Computed values

r²SCAN with semicore states predicts that the 24 In atoms in low-density non-crystalline InGaZnO₄ (mass density 5.53 g/cm³) (non-defective cell, melt-quench realization 4) (remark: such values missed their lab check, which had only other elements; a learned potential made the glass) has a mean size of the quadrupole coupling C_Q of ¹¹⁵In (over all) of 248 MHz, a mean size of the quadrupole coupling C_Q of ¹¹⁵In (over the 16 bonded to 5 O) of 259 MHz and a mean size of the quadrupole coupling C_Q of ¹¹⁵In (over the 8 bonded to 6 O) of 226 MHz. HSE06 on r²SCAN+rVV10 geometries predicts that antipolar orthorhombic (Pbca) Hf0.5Zr0.5O2 with Y on 6.25% of the cation sites, Ge on 3.12% of the cation sites and compensating vacancies on 1.56% of the O sites (stress-free, one quasi-random Zr15Hf14Y2GeO63 cell) (remark: not checked against measurements) has a highest filled level relative to the polar Pca21 phase's (aligned at the anions) of -0.15 eV and a lowest empty level relative to the polar Pca21 phase's (aligned at the anions) of 0.03 eV.